Formula & Case & Functional & Remark & Segregation energy at the preferred site with respect to the substitutional position in bulk Mo (negative = exothermic) [eV] \\
\hline
Cr-decorated bcc Mo Σ3(110) twist GB & one solute atom per 0.84 nm² & PBEsol & the same calculation in r2SCAN missed its lab check & -0.05 \\